Computed values

When K2CeNpN4 (space group P2/m, No. 10) is calculated with r2SCAN meta-GGA, the E_hull is 0.0 meV atom⁻¹, the cohesive energy E_c is 4.73 eV atom⁻¹, the D_calc is 6.14 g/cm^3 and the spin-orbit-corrected formation energy per atom is -1.107 eV atom⁻¹.